Computed values

- KMgBr<sub>2</sub>Cl [P2<sub>1</sub>/m]: r²SCAN+rVV10 shortest Mg–Cl distance 2.36 Å, shortest Mg–Br distance 2.68 Å, shortest K–Cl distance 3.00 Å
- Pb<sub>3</sub>ZrTi<sub>2</sub>O<sub>9</sub> [Cm]: r2SCAN meta-GGA shortest Ti–O distance 1.77 Å, shortest Zr–O distance 1.94 Å, shortest Pb–O distance 2.44 Å
- ordered Sr<sub>3.5</sub>Ca<sub>0.5</sub>PdO<sub>6</sub> [R32]: r2SCAN meta-GGA shortest Pd–O distance 2.04 Å, shortest Ca–O distance 2.35 Å, shortest Sr–O distance 2.44 Å
- Lu<sub>3</sub>IrO<sub>7</sub> [P2<sub>1</sub>/m]: r2SCAN meta-GGA shortest Ir–O distance 1.89 Å, shortest Lu–O distance 2.15 Å
- PtSeS [P3m1]: r²SCAN+rVV10 shortest Pt–S distance 2.42 Å, shortest Pt–Se distance 2.49 Å
- β-Ag2Te [P21/c]: r2SCAN meta-GGA shortest Ag–Ag distance 2.84 Å, shortest Ag–Te distance 2.87 Å
- Sr<sub>4</sub>Mn<sub>3</sub>Ge<sub>3</sub>O<sub>15</sub> [P6<sub>3</sub>/m]: r²SCAN+U shortest Ge–O distance 1.75 Å, shortest Mn–O distance 1.91 Å, shortest Sr–O distance 2.48 Å
- Sr<sub>2</sub>TcO<sub>4</sub> [I4/mmm]: r2SCAN meta-GGA shortest Tc–O distance 1.96 Å, shortest Sr–O distance 2.43 Å
- CaNb<sub>4</sub>O<sub>11</sub> [P6<sub>3</sub>22]: r2SCAN meta-GGA shortest Nb–O distance 1.96 Å, shortest Ca–O distance 2.46 Å
- pyrochlore Tm<sub>2</sub>Sn<sub>2</sub>O<sub>7</sub>: r2SCAN meta-GGA shortest Sn–O distance 2.04 Å, shortest Tm–O distance 2.23 Å
- Y<sub>2</sub>IrO<sub>6</sub> [P4<sub>2</sub>/mnm]: r2SCAN meta-GGA shortest Ir–O distance 1.93 Å, shortest Y–O distance 2.22 Å
- Ba2CrMoO6 [I4/mmm]: r²SCAN+U shortest Mo–O distance 1.92 Å, shortest Cr–O distance 2.02 Å, shortest Ba–O distance 2.82 Å
- AgAsSe<sub>2</sub> [R-3m]: r2SCAN meta-GGA shortest As–Se distance 2.73 Å, shortest Ag–Se distance 2.83 Å
- ZnAs<sub>2</sub>O<sub>4</sub> [P2<sub>1</sub>/c]: r²SCAN+rVV10 shortest As–O distance 1.76 Å, shortest Zn–O distance 1.95 Å
- YNi<sub>2</sub>SbO<sub>6</sub> [R3]: r²SCAN+U shortest Sb–O distance 1.98 Å, shortest Ni–O distance 2.03 Å, shortest Y–O distance 2.19 Å
- CuAu-ordered CuAlS<sub>2</sub>: r2SCAN meta-GGA shortest Al–S distance 2.27 Å, shortest Cu–S distance 2.29 Å